* monoclinic Sr2TaN3(010) [C2/c, no. 15]: r2SCAN γ_surf 0.76 J m⁻²
* cubic KNa2Sb(110) [Fm-3m, no. 225]: r²SCAN+rVV10 γ_surf 0.49 J m⁻²
* orthorhombic Y2ZrO5(001) [Pnma, no. 62]: r2SCAN γ_surf 1.12 J m⁻²
* orthorhombic MgCrO4(011) [Cmcm, no. 63], no spin: r2SCAN γ_surf 0.55 J m⁻²
* YPt2Zn4 [I4/mmm], (110) surface: r2SCAN γ_surf 1.20 J m⁻²
* C49 ZrSi2(111): r2SCAN γ_surf 1.54 J m⁻²
* orthorhombic Mo3B(021) [Cmcm, no. 63]: r2SCAN γ_surf 2.92 J m⁻²
* hexagonal Y2CTe(10-10) [P63/mmc, no. 194]: r2SCAN γ_surf 0.76 J m⁻²
* rhombohedral Ca4HgSe5(11-20) [R3m, no. 160]: r2SCAN γ_surf 0.43 J m⁻²
* orthorhombic Ba3Ag3Au2(010) [Cmcm, no. 63]: r2SCAN γ_surf 0.48 J m⁻²
* monoclinic Fe3Pd4(111) [C2/m, no. 12]: r2SCAN γ_surf 1.79 J m⁻²
* orthorhombic K4NaTa5O15(120) [Pmm2, no. 25]: r2SCAN γ_surf 1.12 J m⁻²